Crystal, Functional, Remark, Result, measured
Pb(111) on Li2SiO3(100) (lithium metasilicate structure), r2SCAN+rVV10, this method failed a lab check: a work of adhesion's change between two substrates, work of separation 0.290 J/m2; work of adhesion (capped at twice the metal surface energy) 0.289 J/m2; equilibrium contact angle 112 degrees, -
Ni (111) (Fm-3m) on ZnO (0001)A (P6_3mc), r2SCAN+rVV10 with HSE06 band edges, this method failed a lab check: a barrier's change between two metals on one substrate, n-type barrier height 0.690 eV; p-type barrier height 1.83 eV, Ni on ZnO: Schottky barrier for electrons = 0.613 eV (MSM photodetector contact)
film of Ti3SiC2 on InGaP2 (110), r²SCAN, -, γ_int -0.616 J/m2, -
LaSb (100) (Fm-3m)/HgI2 (001) (P4_2/nmc), r2SCAN+rVV10, this method failed a lab check: work of separation, work of separation 0.507 J/m2, -